Simulation summary

Calculations on Eu2Si2O7 (#14) with r²SCAN yield a hole eff. mass (2° from a) of 2.2 mₑ, a hole effective mass along the b axis of 9.4 mₑ and an effective mass of holes at 2° to the ab-plane normal of 9.5 mₑ. With HSE06, we obtain for NbN (#109) a calculated bandgap of 0.84 eV. In the lab, NbN (phase not stated) shows a band gap of 0 eV (a metal, no gap). With r2SCAN+rVV10, we obtain for thiourea (CH4N2S) (Pnma) a VB1–VB2 splitting of 0.00 eV. Calculations on Cs3HIF (#11) with r2SCAN+rVV10 yield a calculated bandgap of 3.49 eV. Calculations on Na5PS4Cl2 (#38) with r²SCAN yield an electron effective mass along b of 0.92 mₑ, an effective mass of electrons along the crystallographic a axis of 1.3 mₑ and a me* along c of 5.1 mₑ. Calculations on C18H14N4 (#2) with r2SCAN+rVV10 yield an electron DOS mass mde of 7.2 mₑ, a CB effective density of states at 300 K of 4.9e+20 cm^-3, an energy separation between the two lowest conduction bands of 0.02 eV, a hole eff. mass of 2.2 mₑ, a hole density-of-states effective mass of 2.8 mₑ and a valence-band effective DOS at 300 K of 1.2e+20 cm^-3. With r2SCAN+rVV10, we obtain for β-Tl2TeO3 a Tl 6s electron count per atom (filled states) of 1.7, a centroid of the occupied Tl 6s PDOS (E_VBM = 0) of -3.24 eV, a Tl 6p electron count per atom (filled states) of 0.8, a centroid of the occupied Tl 6p PDOS (E_VBM = 0) of -2.99 eV, a Te 5s electron count per atom (filled states) of 1.3 and a centroid of the occupied Te 5s PDOS (E_VBM = 0) of -8.55 eV. Calculations on V6Mo5As (Immm) with r²SCAN yield a ΔHf of -0.17 eV/atom.